Calculated properties

Task: estimate the r2SCAN+U+rVV10 result for Fe2CrBr6 [P21/c, no. 14].
Answer: volumetric mass density 4.64 g/cc and energy above the lowest-energy combination of other phases 17 meV atom⁻¹

Task: estimate the PBE result for Gd3In [Pm-3m, no. 221].
Answer: theoretical electronic band gap 0.00 eV

Task: estimate the r2SCAN+U result for K2Mn3F12 [R3m, no. 160].
Answer: V/N 17.3 Å³ per atom

Task: estimate the HSE06 result for LaYO2(C2O4) [Fmm2, no. 42].
Answer: theoretical min. direct gap 4.96 eV, volumetric mass density 4.20 g/cc and energy above the lowest-energy combination of other phases 184 meV atom⁻¹

Q: What does r2SCAN linear response, mean field give for BiOsO4 [C2/c, no. 15] (transition: Néel)?
A: The mean-field Néel temperature T_N from linear-response theory is 589 K.

Q: What does r2SCAN give for Sr2AsF [P3m1, no. 156]?
A: The volumetric mass density is 3.75 g/cc and the E_coh is 4.09 eV per atom.

Task: estimate the HSE06 result for Rb4CuAuC4 [R-3m, no. 166].
Answer: theoretical electronic band gap 3.23 eV

Q: What does r2SCAN+U+rVV10 give for MnTiBr4 [P-3m1, no. 164]?
A: The theoretical min. direct gap is 2.24 eV.

Q: What does r2SCAN+U give for CoFeAlO4 [Imma, no. 74]?
A: The enthalpy of formation is -2.20 eV per atom.

Task: estimate the r2SCAN result for MnAg10O2 [R-3m, no. 166].
Answer: V/N 15.7 Å³ per atom

Q: What does PBE give for Ce2ScB4 [R-3m, no. 166]?
A: The magnetic moment per atom is 0.00 μB/atom.

Q: What does r2SCAN give for RaMo3Sb3 [P63/m, no. 176]?
A: The magnetic moment per atom is 0.00 μB/atom.

Task: estimate the r2SCAN result for LiFeGe [Pmmn, no. 59].
Answer: volumetric mass density 5.21 g/cc, energy above the lowest-energy combination of other phases 77 meV atom⁻¹, E_coh 3.52 eV per atom and total density of states (TDOS) at EF 0.39 per eV per atom

Q: What does r2SCANh give for Cs2HfS3 [Cmcm]?
A: The enthalpy of formation is -1.80 eV per atom.

Task: estimate the HSE06 result for AgCo3CrSe5 [R3m, no. 160].
Answer: HSE06 band gap 1.21 eV

Task: estimate the r2SCAN+rVV10 result for Ho5O5Br3Cl2 [C2/m] (remark: 4f levels left out).
Answer: theoretical electronic band gap 4.35 eV